Simulation summary

Compound & Symmetry & Case & Method & Remark & Result \\
\hline
VSi2 & P6222 & O_i center, another low site, O next to 2 Si and 2 V, 1.66 Å from the nearest ideal Si site & r2SCAN & - & lowest of the three local vibrational mode energies of O (host atoms fixed) 58 meV; second-lowest of the three local vibrational mode energies of O (host atoms fixed) 59 meV; ħω_max of the three O modes (fixed host) 76 meV \\
O-vacancy–F complex near the interface of SiO2 on the basal polar faces of 4H-SiC & - & 2.6 Å into the amorphous SiO2 from interface 1, the Si face, (0001), of 4H-SiC against SiO2 & HSE06 & one site in one model & total spin magnetic moment (q = +1) 0.00 μB; length of the shortest bond formed by the F atom, with Si, charge state +1 1.745 Å; IAO partial charge on F (charge state +1) -0.45 e \\
baddeleyite-type HfO2 & - & vanadium on the Hf site, charge 0, spin 1/2, about C1 symmetry, nucleus: V with 7 O at 1.84 to 2.34 Å, part of the defect and with the most spin & HSE06 & transition-metal guests' couplings missed their lab check; the orbital term is left out, and may be large & ⁵¹V HFC tensor eigenvalue with the smallest absolute value 68.4 MHz; intermediate-magnitude principal value of the ⁵¹V hyperfine tensor -147 MHz; ⁵¹V principal hyperfine parameter Aii of greatest magnitude -313 MHz; core-polarization contribution to the isotropic ⁵¹V hyperfine coupling constant -260 MHz \\
a 5-layer stack of WS2 in AbA CaC BcB CaC AbA stacking & - & sites lettered from the bottom, anions in capitals & optB86b-vdW & not checked against measurements; this method probably binds layers somewhat too strongly & interlayer binding energy per interface 25.10 meV/Å^2 \\
reaction Si2H6* + Cl* -> SiH3SiH2* + HCl* on silicon-terminated NbSi2(10-12) precovered with 9.1 Cl/nm² & - & 1.53 nm² cell & RPBE//rev-vdW-DF2 & not checked against measurements; the surface itself rearranges; the layer rearranges into a lower form than its reference; an adsorbed state may be short-lived; it may split as it lands; the layer rearranges into a higher form than its reference, and a lower one may exist; the layer has a lower arrangement that the search missed; the search may have missed a lower arrangement of the layer; may include a further rebuilding of the surface & reaction energy relative to isolated adsorbed species, without coadsorbate interactions 1.55 eV \\
defective monolayer MoS2 (one top-layer V_S per 16 top S sites) & - & etch step CH3Cl(g) → CH3 (near the surface, with no covalent bond to it) + Cl (on 3 Mo) (CH3Cl breaking its C-Cl bond), 1.40 nm² cell & HSE06-D3(BJ)//r2SCAN+rVV10 & not checked against measurements & reaction barrier measured from the adsorbed initial state 0.78 eV; ΔE‡ measured from the separated reactants 0.41 eV; back-reaction barrier 0.36 eV; overall activation energy (maximum energy increase from any state to any subsequent state) 0.78 eV \\
a Si dangling bond (backed by two Si and one Ge) with added O near the interface of SiO2 on Si0.5Ge0.5(001) strained to Si & - & 0.8 Å into the Si0.5Ge0.5 from interface 2 & HSE06 & one site in one model; the site was built around H, so may be tight; a lower structure may be missing; the passivant also bonds to other atoms; not checked against measurements & final-minus-initial energy of the passivation reaction, exchanging atoms with molecular O2, at EF = Ev + Eg/2 of Si0.5Ge0.5 -3.30 eV; passivation reaction energy (negative if exothermic) from H2O, releasing H2 (Fermi level at mid-gap of Si0.5Ge0.5) -0.69 eV \\
atomic Rh adsorbed on Si-terminated MnP-type RhSi(011) (axes b < a < c) precovered with 15.2 Si per nm² & - & 1.58 nm² cell & rev-vdW-DF2 & - & d_min(Rh–Si), adsorbate Rh to surface Si 2.31 Å; shortest Rh(adsorbate)–Rh(surface) bond length 3.03 Å \\
O on B's site beside O on N's site in free-standing monolayer h-BN & - & - & HSE06 & - & preferred charge state when the Fermi level lies at the middle of the band gap 0.00 e; q_max (stable charge states) 0.00 e; lowest stable charge state -1 e \\
bare Cu(111) & - & C atom (bonded to H, 2 C and Zr; one of 5 alike) of intact adsorbed ZrCp(NMe2)3, coverage 0.67 per nm² & r2SCAN on r2SCAN+rVV10 geometries & - & initial-state Bader charge of C (no core hole) -0.08 e; difference between the highest and lowest initial-state C 1s shifts of like atoms 0.07 eV \\
W on Ga's site with added H near the interface of amorphous HfO2 on amorphous InGaZnO4 & - & 1.4 Å into the amorphous InGaZnO4 from interface 1 & r2SCAN & one site in one model; one charge is only metastable; the glass itself may hold the carrier; includes a wider rearrangement of the stack; not checked against measurements & thermodynamic transition level ε(+3/+2) relative to the valence band maximum of amorphous InGaZnO4 1.73 eV \\
N on Si's site near the interface of SiO2 on Si0.75Ge0.25(001) strained to Si & - & 3.8 Å into the Si0.75Ge0.25 from interface 1 & HISS & one site in one model; the same calculation in HSE06 missed its lab check & 0/-1 CTL relative to the Si0.75Ge0.25 VBM 0.71 eV \\
alpha-quartz SiO2 & P3221 & Cu_i-C_O, net spin 1 μB at charge -2 and 0 μB at charge -3, in a metastable form at charge -3 & HSE06 + one-dimensional multiphonon theory & one charge is never the lowest (negative U); an unsure charge correction; the repulsion is overstated; such values missed their lab check badly, and real capture can be far faster & electron capture cross-section σn at 300 K via direct multiphonon emission, defect charge q = -2 before capture 1.9e-24 cm²; electron capture cross-section σn at 450 K via direct multiphonon emission, defect charge q = -2 before capture 9.7e-23 cm²; electron capture coefficient Cn at 300 K by direct multiphonon capture, initial charge state -2 3.1e-17 cm³/s \\
zinc-blende SiGe & F-43m & interstitial Zn, an ordered alloy, charge +1, spin 1/2, about Td symmetry, nucleus: Ge with 4 Si at 2.40 Å, 4.81 Å from the atom with the most spin, mean of 4 alike & DD-PBE0 on HSE06 geometries & the isotropic part lacks core polarization & isotropic hyperfine coupling A_iso of the ⁷³Ge nucleus -3.79 MHz; uniaxial part (A∥ − A_iso)/2 of the Ge-73 hyperfine tensor -0.06 MHz \\
alpha-Al2O3 & - & Be_Al center, charge +2, spin 3/2, about C3 symmetry, nucleus: Al with 6 O at 1.85 to 1.97 Å, 3.41 Å from the atom with the most spin, mean of 3 alike & DD-PBE0 on HSE06 geometries & - & quadrupole coupling constant CQ(²⁷Al) 1.96 MHz; spin density integrated over the atom's Voronoi cell -0.001 electrons \\
neodymium-doped tetragonal ZrO2 (space group P42/nmc) with Nd on 6.25% of its cation sites and compensating vacancies on 1.56% of its O sites & - & clamped to the polar phase's (001) plane at 0% biaxial strain, in its own lowest orientation, one quasi-random Zr30Nd2O63 cell & r2SCAN+rVV10 & - & Z*(Nd), mean 4.14 e; Z*(Zr), mean 5.39 e; Z*(O), mean -2.70 e \\
H at an interstitial site in amorphous Sn-Zn oxide (Sn:Zn = 1:2 at. ratio) & - & 154-atom sample no. 4 & r2SCAN & a learned potential made the glass; not checked against measurements & average energy across every O site relative to the most stable form found, +1 charge state 0.77 eV; σE over all O sites, q = +1 0.38 eV \\
4H-SiC & - & Ti_Si-Be_Si, in its lowest form at each charge & DD-r2SCAN & the spin is unsure; not checked against measurements & lowest principal elastic dipole moment at charge 0 (positive sign: defect expands the lattice) 2.3 eV; middle principal value of the elastic dipole tensor Pij at q = 0 (positive = expands the crystal) 7.1 eV; elastic dipole tensor, max. principal value (q = 0, > 0 for expansion) 10.3 eV \\
H3O⁺-assisted acid hydrolysis of the Ge-Ge σ bond in GeH(OH)2-GeH3 in water (cluster model of germanium) & - & 3 further explicit waters, etchant at 1 mol/L, direct path with no adduct & r2SCAN-D4/SMD//B3LYP-D4 & this method missed its lab check; in ωB97M-V/SMD it lies below a neighboring minimum, so is no barrier from that side; probably too high, as the hydronium must stay beside the bond & ΔG(TS2, 2 H transfers) vs. separated reactants at 25 °C 157.9 kJ/mol \\
W2C & P-31m & Li migration by the interstitial mechanism & r2SCAN & not checked against measurements & barrier to migration parallel to the (001) plane 1.74 eV; activation energy for migration in three dimensions 1.93 eV; formation energy of the highest transition state for Li migration, referenced to bulk Li 4.50 eV \\
reaction of HCl with Ga(OH)2(H2O)–AsH2 (model compound for GaAs) that cleaves the Ga–As linkage in aqueous solution & - & 3 further explicit waters, etchant at 1 mol/L, its parts already together, an alternative to the lowest path found, direct path with no adduct & DLPNO-CCSD(T)/CBS//B3LYP-D4 plus ωB97M-V/SMD solvation & this method missed its lab check; the metal has fewer neighbors than in many solids, so may react far more easily than its film; the metal may hold too few waters; ωB97M-V's barriers on metals are below measured ones & effective activation Gibbs energy at 25 °C (maximum rise above the lowest preceding minimum, reactants included) 89.4 kJ/mol \\
reaction intermediate of HF attack, with H3O⁺, on the Ge-O bond of the GeO2 model cluster Ge(OGeH3)2(OH)-OGeH3 in water & - & 3 further explicit waters, etchant at 1 mol/L, its parts already together, associative path; at this point: adduct & ωB97M-V/SMD//B3LYP-D4 & - & Wiberg bond order (WBO) of the germanium–oxygen bond to the leaving group 0.43; IAO partial charge of the central Ge 1.75 e; IAO-derived partial atomic charge on the O being displaced -0.78 e; new-bond Ge–F Wiberg index 0.46 \\
adsorbate-free amorphous InGaZnO4 & - & band of the rock of CH3 bonded to Al (mixed with the Zn-O stretch of O bonded to Al and three Zn; Al-C stretch of CH3 bonded to Al; the 4th highest in wavenumber of 4 such; one mode per cell) at the reacting site before the step AlMe2* → AlMe* + Me* (earlier: AlMe3 monomer dissociates at its bond to Me), 1.2 nm² cell & r2SCAN+rVV10 & such values missed their lab check in r2SCAN+rVV10; one small patch, and a learned potential made the glass & harm. freq. 585 cm⁻¹ \\
amorphous 2:1:3 indium-gallium-zinc oxide & - & O atom (bonded to 3 In and 1 Zn; 3.76 Å from the defect) (the lower in coupling of 2 such) at interstitial H (charge -1; as a hydroxyl; nearest metals Zn at 2.3 Å, Zn at 2.4 Å, Ga at 2.7 Å, Zn at 2.9 Å and Ga at 3.0 Å) & r2SCAN & such values missed their lab check; a learned potential made the glass; it may ionize in a larger cell; metals trap two of the electrons, and in HSE06 such forms are almost never as stable as charge +1 & C_Q (e²qQ/h) of ¹⁷O 2.36 MHz; η (EFG) 0.78 \\